Computed values

Crystal, Space group, System, Functional, Remark, Direction-averaged optical dielectric constant, Directionally averaged long-wavelength refractive index
Cs2AgCl7, I4/mmm, "uniaxial ε_[001] = +2.4%, ε⊥ = 0", DFT (PBEsol), doubtful, 5.462, 2.337
Cu2ZnI2Cl2, Cmm2, -, DFT (r2SCAN), -, 4.376, 2.092